{"formula": "polar Pca2₁ HfO2 containing Ca on 3.12% of cation sites together with compensating O-site vacancies on 1.56% of O sites", "case": "Hf31CaO63 SQS supercell, one configuration, matched to the polar phase's (001) plane at 0% biaxial strain, own lowest-energy orientation", "xc": "DFT (r2SCAN)", "remark": "not checked against measurements", "energy difference from the polar Pca2_1 film, E − E_film(Pca2_1) [meV per formula unit]": 0.0}